Simulation summary

At the hybrid DFT (HSE06) level, BaCaTi$_2$O$_6$ (P4/mmm) shows a computed least direct gap of 3.40 eV, a computed band gap with spin-orbit coupling of 3.30 eV, a density of 5.12 g/cm³ and an energy above competing phases of 45 meV/atom.

According to DFT (r2SCAN), HgCdSeS (R3m) has a lattice thermal conductivity in its best direction at 300 K by the Boltzmann equation in r2SCAN of 1.33 W/(m K).

According to DFT (r2SCAN), HfZr2Bi3 (Cmcm) has a magnetic moment of 0.00 μB per atom.

According to Boltzmann equation in the hybrid HSE06, with Ba's mass set to 34.3, cubic barium tin oxide (temperature: 300, mass of: Ba, mass: 34.3) has a share of the lattice thermal conductivity that is tunnelling between modes at 300 K by the Boltzmann equation in HSE06, with one element's mass changed of 2.87 %, a share of the heat-carrying phonons' scattering that is by four-phonon collisions at 300 K by the Boltzmann equation in HSE06, with one element's mass changed of 14.1 %, a free path beyond which half of the heat is carried at 300 K by the Boltzmann equation in HSE06, with one element's mass changed of 20.8 nm, a lattice thermal conductivity along a at 300 K by the Boltzmann equation in HSE06, with one element's mass changed of 10.71 W/(m K), a lattice thermal conductivity along b at 300 K by the Boltzmann equation in HSE06, with one element's mass changed of 10.71 W/(m K) and a lattice thermal conductivity along c at 300 K by the Boltzmann equation in HSE06, with one element's mass changed of 10.71 W/(m K).

At the DFT-PBEsol level, NaCd$_2$ (10-11) (P6/mmm) shows a surface energy of 0.44 J/m².

At the r2SCAN+rVV10 level, Na$_2$MnO$_3$ (C2/m) shows a density of 4.06 g/cm³, an energy above competing phases of -79 meV/atom and a cohesive energy of 4.42 eV/atom.

At the hybrid DFT (HSE06) level, Sc2SiI2 (R-3m) shows a computed least direct gap of 1.09 eV.

According to DFT (r2SCAN), MgPt$_3$Ga$_3$ (R3m) has a magnetic moment of 0.00 μB per atom.

According to r2SCAN+rVV10, GdNiSi3 (Cmmm) has a bulk modulus of 129 GPa.

At the r2SCAN+rVV10 level, Sn$_3$Se$_4$ (0001) (R-3m) shows a work function of 5.27 eV.

According to rev-vdW-DF2, Ca$_2$Ga$_2$SeS$_4$ (P-3m1) has a computed least direct gap of 0.06 eV.

At the r2SCAN+rVV10 level, baddeleyite-type tantalum oxide nitride shows a formation energy of -2.25 eV per atom.

According to DFT (r2SCAN), BaPd$_5$ (P6/mmm) has a bulk modulus of 111 GPa.

At the Boltzmann equation in r2SCAN+U level, MnFe$_3$O$_5$ (Cmcm) shows a share of the lattice thermal conductivity that is tunnelling between modes at 300 K by the Boltzmann equation in r2SCAN+U of 12.25 % and a mean width of the phonons, as a share of their frequency, at 300 K by the Boltzmann equation in r2SCAN+U of 3.31 %.

According to DFT (r2SCAN), Hf3ZrO (C2/c) has a shear modulus of 80 GPa and a Young's modulus of 202 GPa.

According to r2SCAN+rVV10, CuIn$_2$AsS$_2$ (I-4m2) has a density of 5.15 g/cm³, an energy above competing phases of 33 meV/atom and a cohesive energy of 3.62 eV/atom.